First-principles data

formula	symmetry	case	theory	remark	result
wurtzite Al0.75Sc0.25N with 8.33% Lu on the cation sublattice	-	zero stress, single Al32Sc12Lu4N48 SQS, monodomain state	r2SCAN+rVV10	this method missed its lab check	d33 19.4 pm/V; d31 -7.3 pm/V; d15 -2.7 pm/V; effective thin-film piezoelectric constant d33,f, clamped in plane, along c 10.82 pm/V
As-substituted Si3Ge (P-4m2, 6.25% of Ge atoms replaced, dopant density 7.5×10²⁰ cm⁻³)	-	ordered alloy supercell, periodic charge-neutral doping, pristine r2SCAN lattice constants, SOC not included	HSE06 on r2SCAN geometries	not checked against measurements	energy of the conduction valley at 0.33 of the way from Γ to Z relative to the band edge (undoped host) 0.179 eV; change on doping in the energy of the conduction valley at 0.33 of the way from Γ to Z relative to the band edge 0.056 eV
HfSi	Pnma	interstitial Si	RPBE + transition-state theory with r2SCAN vibrations	the same calculation in r2SCAN missed its lab check on diffusion in compounds	lg D of the migrating defect in the [010] direction (b axis), D in cm² s⁻¹, 300 °C -15.1
amorphous InGaZnO4	-	O atom (bonded to 2 In, 1 Ga and 1 Zn; 2.61 Å from the defect) at interstitial H (charge -1; as H on metal; nearest metals Zn at 1.6 Å, Ga at 1.7 Å, Zn at 3.0 Å, Zn at 3.2 Å and Ga at 3.3 Å)	LAK on r2SCAN geometries	such values missed their lab check; a learned potential made the glass; usually not the lowest form at this charge	nuclear quadrupole coupling constant C_Q of ¹⁷O 1.89 MHz
amorphous indium gallium zinc oxide with an atomic ratio of In:Ga:Zn = 4:2:3	-	Zn atom (bonded to 4 O at 1.93 to 2.02 Å), non-defective cell, melt-quench realization 3	HSE06 on r2SCAN geometries	such values missed their lab check; a learned potential made the glass	QCC C_Q for Zn-67 34.2 MHz
ZrO2 (polar orthorhombic Pca2₁) doped with Sc on 18.8% of the cation sublattice and charge-balanced by vacancies on 4.69% of O sites	-	at zero stress, single quasirandom Zr26Sc6O61 supercell without domain walls, tensor axes: 1 long axis, 3 along P (P = 0 in fluorite)	r2SCAN+rVV10	not checked against measurements; a more distorted form of the stress-free polar phase is lower	stiffness tensor element c11 304 GPa; stiffness tensor element c22 381 GPa; stiffness tensor element c33 395 GPa; stiffness tensor element c23 130 GPa; stiffness tensor element c13 103 GPa; stiffness tensor element c12 143 GPa
electron-induced dipolar dissociation of gaseous CoOCl2 into Cl⁻ and CoOCl⁺	-	-	PBE0-D3(BJ)//ωB97X-D3(BJ)	not checked against measurements; a ground state's spin is unsure	0 K thermochemical threshold energy 9.27 eV
non-crystalline Ga-Zn oxide of metal composition Ga:Zn = 1:2	-	hydroxyl's O at interstitial H (charge -1; with two electrons trapped on metals)	HSE06 ΔSCF on r2SCAN geometries	a learned potential made the glass; some sites may ionize in a larger cell; some sites include a lasting rearrangement of the glass; most sites are probably less stable than at charge +1	1-standard-deviation spread of the O 1s XPS chemical shift over 8 sites 0.62 eV
rutile-type TiO2 with 2 substitutional Y on the Ti sublattice and 1 vacancy on the O sublattice per 8-formula-unit cell	-	lowest-energy arrangement considered, (101) film with in-plane lattice parameters fixed to those of RuO2, SG P1, axes as in ideal rutile	PBEsol	not checked against measurements; the rutile cell is partly reconstructed; the cell is polar, so this may be a frozen ferroelectric's response; undoped rutile TiO2 comes out much too soft; includes local shifts around the defects	ionic polarisation (point-charge model, formal valences) 30.9 μC cm⁻²
cubic silicon (Si)	Fd-3m	tin impurity on a silicon site at a pure-edge Lomer dislocation, Burgers vector 1/2⟨110⟩, line along ⟨110⟩, glide plane (001), core structure: 5/7 ring, one defect per 15.4 Å of line	HSE06 on r2SCAN geometries	the same calculation in r2SCAN missed its lab check; the crystal between the cell's cores is strongly sheared	E_b to the dislocation (q = 0, E_b > 0 attractive) 0.99 eV
gaseous RhCp(CO)(NCMe)⁺	-	doublet, cation of: (acetonitrile)(carbonyl)(cyclopentadienyl)rhodium	ωB97X-D3(BJ)	-	shortest centre–ligand Rh–C bond distance 1.941 angstrom; longest center-to-ligand Rh–C distance 2.241 angstrom; internuclear separation R(Rh–N) 2.059 angstrom; angle subtended at Rh by C and the cyclopentadienyl ring centre 130 deg; angle C-Rh-N 96 deg; Cp–Rh–N bond angle 134 deg
dissociation of SiCl2OC(CH3)(CHC(CH3)(O))* into SiClOC(CH3)(CHC(CH3)(O))* and Cl* on Si-terminated IrSi(011) (lattice parameters b < a < c)	-	-	r2SCAN+rVV10//rev-vdW-DF2	not checked against measurements	reaction energy with each species adsorbed separately -1.13 eV
zinc-blende ZnSe	-	Si replacing Zn	r2SCAN with HSE06 band edges	a charge may not be stable; the host's gap may be too narrow	(2+/1+) defect level above the top of the valence band 1.68 eV; (2+/1+) defect level below the bottom of the conduction band 0.74 eV; (1+/0) defect level above the top of the valence band 1.79 eV; (1+/0) defect level below the bottom of the conduction band 0.63 eV
electron-induced dipolar dissociation of gaseous ZrCl3(NC4H8) into Cl⁻ and ZrCl2(NC4H8)⁺	-	ligand: pyrrolidino	r2SCAN-D4//ωB97X-D3(BJ)	not checked against measurements	0 K thermochemical threshold energy 8.08 eV
electron-impact ion-pair formation from gas-phase Mg(SH) giving Mg⁺ + SH⁻	-	-	r2SCAN-D4//ωB97X-D3(BJ)	not checked against measurements	0 K thermochemical threshold energy 7.41 eV
BHI2(ads) → BI2(ads) + H(ads) on the Cu(111) surface	-	-	harmonic transition-state theory on rev-vdW-DF2	this method missed its lab check on barriers; only an estimate, as no saddle converged	log10(k_1/s⁻¹), forward step, T = 200 °C 13.0; log10(k_1/s⁻¹), forward step, T = 300 °C 13.1; log10(k_1/s⁻¹), forward step, T = 400 °C 13.1; base-10 logarithm of the per-site reverse rate constant in s⁻¹ at 300 °C and unit coverages 7.9; log10 of the reactive sticking coefficient at 300 °C 0.0
reaction cyclo[C(CHC)CHCHCHCH]* → CHCHCHC(CH)CHC* on Rh(111) precovered with 3.0 I per nm²	-	1.01 nm² of surface per periodic cell	rev-vdW-DF2	not checked against measurements	reaction energy with each species adsorbed separately 0.89 eV
the aqueous cleavage of the Si-Si bond of SiH(SiH3)2-SiH3 (a cluster model of silicon) by water	-	3 further explicit waters, in pure water, direct path with no adduct	r2SCAN-D4/SMD//B3LYP-D4	this method missed its lab check	Gibbs energy of activation at 25 °C taken as the largest increase from the reactants or any preceding minimum 138.1 kJ mol⁻¹; log₁₀(k_TST/s⁻¹) per bond (pure H₂O, 25 °C) -11.4
gaseous TiCl3(NHtBu)	-	name: (tert-butylamido)trichlorotitanium	r2SCAN-D4//ωB97X-D3(BJ)	not checked against measurements; the ion is at best metastable	IP_ad 8.66 eV
MgO in the rock-salt structure with Ba occupying 4 of the 16 Mg sites in the cell	-	single SQS cell clamped at its stress-free shape and volume, P1 space group, pseudocubic setting with a ≤ b ≤ c, one domain, T = 0 K	r2SCAN+rVV10 with PBEsol's Born charges and ε∞	this method missed its lab check; the rock-salt cell is probably only metastable; the rock-salt cell is partly reconstructed; r2SCAN+rVV10 misses the rise in permittivity seen in real (Be,Mg)O films	lowest principal static dielectric constant 12.2; middle principal value of the diagonalised static permittivity tensor 13.3; largest principal component of the total (electronic + ionic) static dielectric tensor 18.4
splitting of chemisorbed SiFI into adsorbed SiF and an iodine adatom on Si-terminated MoSi2(112) with the tetragonal structure	-	-	harmonic transition-state theory on optB88-vdW//rev-vdW-DF2	the same calculation in rev-vdW-DF2 missed its lab check on barriers	log10(k_1/s⁻¹), forward step, T = 200 °C 11.5; log10(k_1/s⁻¹), forward step, T = 300 °C 11.7; log10(k_1/s⁻¹), forward step, T = 400 °C 11.8
Si–O bond cleavage in Si(OH)3-OSiH3 (a cluster model of SiO2) by HF in aqueous solution	-	1 further explicit water, etchant at 1 mol/L, associative path	DLPNO-CCSD(T)/CBS//B3LYP-D4 plus ωB97M-V/SMD solvation	this method missed its lab check; in ωB97M-V/SMD it lies below a neighboring minimum, so is no barrier from that side	Gibbs free energy of TS3 (Si-O bond cleavage) relative to the separated reactants at 25 °C 37.2 kJ mol⁻¹
a-SiO2 slab with 4.1 surface OH per nm²	-	reaction APTES → SiC9H23NO3(H)* (in which the surface's O-H bond parts, with what it took from the surface in brackets; APTES = (3-aminopropyl)triethoxysilane), cell footprint 1.45 nm²	HSE06-D3(BJ)//r2SCAN+rVV10	not checked against measurements; one patch of a glass that a learned potential made; the slab has a lower form	ΔE_rxn (separated reactants → adsorbed products) -2.03 eV
the reaction Me-amd* → CH3CNCH3* + CH3N* on Si-terminated MnP-type RhSi(011) (axes b < a < c)	-	Me-amd: N,N'-dimethylacetamidinate	harmonic transition-state theory on r2SCAN+rVV10//rev-vdW-DF2	the same calculation in rev-vdW-DF2 missed its lab check on barriers	log10(k_1/s⁻¹), forward step, T = 200 °C 2.0; log10(k_1/s⁻¹), forward step, T = 300 °C 3.9; log10(k_1/s⁻¹), forward step, T = 400 °C 5.3; base-10 logarithm of the per-site reverse rate constant in s⁻¹ at 300 °C and unit coverages 11.2